ordered Mg₀.₅Zn₀.₅Se(112̄0) surface (space group R3m) (thickness t = 12.2 Å) was studied in PBEsol, where its E_vac − E_CBM equals 3.9 eV.
Within LDA, the (001) surface of orthorhombic TiNiSi (space group Pnma) (14.1 Å film) (remark: doubtful: it includes the strain energy of another functional's geometry) is found to have a surface formation energy of 3.2 J/m2.